Simulation summary

| Crystal | Space group | System | Functional | Remark | Result |
|---|---|---|---|---|---|
| ZrF3/D0_23-ZrAl3(110) (Al-terminated) | - | - | rev-vdW-DF2 | - | shortest adsorbate-to-substrate Zr–Al bond distance 2.87 Å; shortest adsorbate-to-substrate F–Al bond distance 1.84 Å; longest zirconium-fluorine bond length in the adsorbate 2.15 Å |
| CHCHCCHC* dissociation into CHCCHC* and CH* on Ir(100) | - | - | harmonic transition-state theory on optB88-vdW//rev-vdW-DF2 | the same calculation in rev-vdW-DF2 missed its lab check on barriers | log10 k_fwd (s⁻¹) at 200 °C -0.1; log10 k_fwd (s⁻¹) at 300 °C 2.2; log10 k_fwd (s⁻¹) at 400 °C 3.9; base-10 logarithm of the per-site reverse rate constant in s⁻¹ at 300 °C and unit coverages -1.0 |
| a-Al2O3 terminated by OH at an areal density of 7.2 nm⁻² | - | band of the Al-O stretch of OH bonded to Al and Hf (one mode per cell) at the reacting site after the step O-H* + HfCl4 → O-HfCl3* + HCl, computational cell 1.1 nm² in area | r2SCAN+rVV10 | one small patch, and a learned potential made the glass; other bonds also changed, which the equation doesn't show; the product may have lower forms | mean length of the bonds involved in the stretch 1.818 Å; Cartesian force constant of the bonded pair projected onto the bond axis 10.9 eV/Å²; fraction of the band's vibrational character from the assigned motion 75 % |
| single O atom on NiSi(111) (Ni/Si termination) with 8.6 preadsorbed CO per nm² | - | slab area 1.16 × 10⁻¹⁴ cm² per cell | r2SCAN+rVV10//rev-vdW-DF2 | the same calculation in rev-vdW-DF2 missed its lab check on clean surfaces; the surface itself rearranges; the layer rearranges into a higher form than its reference, and a lower one may exist | formation energy relative to H2O(g) and H2(g) -1.25 eV; E_ads − E_ads(clean surface), positive if weaker 0.16 eV |
| bare α-quartz SiO2(0001), closed by siloxane bridges | - | etch step (*O)3SiF + HCl(g) → (*O)2SiClF + *OH (HCl breaking the Si-O back bond; once the site has reacted with 1 HF), 1.44 nm² cell | HSE06-D3(BJ)//r2SCAN+rVV10 | one edge is a state of the slab's back | calculated electronic band gap of the thin slab prior to the step, with surface states included 7.43 eV; highest occupied level of the slab relative to the vacuum level before reaction -9.56 eV; E_LUMO (slab, before reaction, vs. vacuum) -2.13 eV; calculated thin-slab band gap including surface states at the transition state 6.17 eV; calculated band gap of the thin slab with adsorbed products, including surface states 7.08 eV |
| Ge(100)-(2×1), with one H on each dimer atom | - | surface Ge atom (bonded to 3 Ge, and to Zr of the adsorbate; 0.2 Å above the adsorbate-free surface's top heavy atom) beside the adsorbed product of the step Ge-H* + Zr(NMe2)4 → Ge-Zr(NMe2)3* + HNMe2, coverage 0.78 per nm² | PBEsol ΔSCF on r2SCAN+rVV10 geometries | its lab check passed, but had no case like this; a 3p hole stands in for the 3d one; the product may have lower forms | Ge 3d5/2 core ionization energy (relative to the vacuum level of the surface with no adsorbate, calibrated using one experimental peak) 33.35 eV; Ge 3d5/2 core-level shift with respect to the substrate line -0.35 eV |
| hydroxylated β-Ga2O3 (010) with 5.8 on-top OH/nm² and 5.8 bridging OH/nm² | - | reaction O-H* + SiH3(NiPr2) → O-SiH3* + HNiPr2 (first ligand exchange), simulation box cross-sectional area: 1.37 nm2 | transition-state theory on r2SCAN+rVV10 | this method missed its lab check on barriers; other bonds change too | log10(k/s⁻¹) from the adsorbed state at 100 °C 5.8; log10(k/s⁻¹) from the adsorbed state at 200 °C 7.0; log10(k/s⁻¹) from the adsorbed state at 300 °C 7.7; log10(k/s⁻¹) from the adsorbed state at 400 °C 8.2 |
| Bi3SbTe6 | R-3m | Na_i center, alloy with an ordered atomic arrangement | DFT-HSE06 | - | r_min(Na–Te), charge state q = +1 3.02 Å |
| amorphous Ga-Zn oxide (Ga:Zn = 2:1) | - | Ga atom (bonded to 4 O; 3.41 Å from the defect) at an O vacancy holding two H (charge +2; as one H on metal and a hydroxyl; the missing O was bonded to 2 Ga and 2 Zn; nearest metals Ga at 1.9 Å, Zn at 1.9 Å, Ga at 2.4 Å, Zn at 2.5 Å and Zn at 3.3 Å) | HSE06 on r2SCAN geometries | such values missed their lab check; a learned potential made the glass | nuclear quadrupole coupling constant C_Q of ⁷¹Ga 15.0 MHz |
| amorphous InGaZnO_x (In/Ga/Zn molar ratio 2/1/2) | - | O atom (neighbours Zn at 2.01 Å (which has 4 O), Ga at 2.17 Å (5 O), In at 2.18 Å (6 O), In at 2.27 Å (6 O)), pristine, quenched model 5, 1 eV broadening, energies calibrated against the measured ZnO peak | r2SCAN with half a core hole | such values missed their lab check; a learned potential made the glass | leading-edge position of the O K-edge XAS at σ_abs = 0.25 Mb 531.65 eV; centre of gravity of the oxygen K-edge X-ray absorption spectrum over 528–548 eV 538.19 eV; 1st peak energy in O K-XANES (of 3 peaks) 534.5 eV; O K-edge absorption peak energy (2nd of 3 peaks) 536.2 eV; O K-edge absorption peak energy (3rd of 3 peaks) 538.8 eV |
| La2Hf2O7 in non-crystalline form | - | reaction La-O + H2O → La-OH + H-O of one molecule with one La-O bond, at one 2.42 Å La–O bond chosen for a low-energy transition state, attacked La bonded to 6 O, leaving O bonded to 1 Hf and 2 La at 104° and 131° to that bond, in the product | r2SCAN+rVV10 | a learned potential made the glass; other bonds change too; the attacked bond doesn't fully break | leaving-group distance d(La–O_lg) at the attacked La 2.64 Å; La–O_mol distance at the attacked La 2.59 Å; distance between the attacking molecule's oxygen and the transferring hydrogen 2.31 Å; O···H distance (leaving atom to transferred atom) 0.98 Å |
| titanium disilicide | Cmcm | bound S–vacancy pair, with the vacancy on the Si site,, minimum-energy site among the crystallographically distinct Si positions | r2SCAN+rVV10 on rescaled r2SCAN geometries | not checked against measurements; includes the vacancy's move to another kind of site | log₁₀ cv for 50% S trapping at 100 °C (cv in vacancies per host atom) -65.9; log₁₀ cv for 50% S trapping at 400 °C (cv in vacancies per host atom) -36.7; log₁₀ cv for 50% S trapping at 800 °C (cv in vacancies per host atom) -23.2 |
| diamond cubic silicon | Fd-3m | (N_i + Sb_Si) complex, most stable geometry for each charge state | DFT-HSE06 | - | relaxation volume ΔV_rel of the +2 charge state, Fermi energy at the valence band edge 18.6 Å^3; relaxation volume ΔV_rel of the +2 charge state, Fermi energy at the conduction band edge 12.9 Å^3; minimum dE_f/dε over defect orientations for biaxial tensile strain in the (001) plane, q = +2, EF at the VBM -225 meV/%; upper bound over defect orientations of the formation energy change per unit tensile biaxial strain in the (001) plane, charge +2, Fermi level at VBM 21 meV/%; rate of change of the formation energy with uniaxial-stress tensile strain along [110], q = +2, Fermi energy at the valence band edge, lowest value over orientations -114 meV/%; strain coefficient of the formation energy (tension positive) for uniaxial loading along [110] with free lateral relaxation, most positive over orientations, charge +2, Fermi level at EV 80 meV/% |
| gas-phase formation of GeCl3CH3 and Ga(CH3)2Cl from GeCl4 and Ga(CH3)3 via ligand exchange | - | - | PW6B95-D3(BJ)//ωB97X-D3(BJ) | not checked against measurements | ΔH‡ (298 K, singlet path, vs. separated reactants) 69.6 kJ mol⁻¹ |
| O3 adsorbed on bare GaP(110) | - | coverage 0.80 per nm², reacted: split into O (on Ga and P), PO (with P from the surface, on Ga) and O (on Ga), 2 O-O bonds opened | r2SCAN+rVV10 | - | nonlocal vdW term of the adsorption energy -0.15 eV |
| hafnon (hafnium silicate) | - | (Si_Hf + Si_Hf) complex, charge +3, spin 3/2, about C1 symmetry, nucleus: O with 1 Si at 1.64 Å and 2 Hf at 2.15 to 2.22 Å, 4.43 Å from the atom with the most spin | DFT-HSE06 | - | Fermi contact hyperfine coupling a_iso of ¹⁷O -3.92 MHz; ¹⁷O dipolar hyperfine coupling T (A∥ = a_iso + 2T) -3.84 MHz; CQ(¹⁷O) -2.43 MHz; quadrupolar asymmetry parameter ηQ 0.81; Voronoi spin population of the atom 0.062 electrons; l = 0 projected spin population in the atom's PAW sphere 0.002 electrons |